First-principles data

[vdW-DF2] Cu₄Pt₅Mo (P4/mmm), (1 1 0) surface, 3.9-Å-thick slab: theoretical bandgap energy = 0.00 eV
[OFR2] Zr₆N₅O (C2/m) (remark: doubtful: it includes the strain energy of another functional's geometry): E_form = -2.09 eV atom⁻¹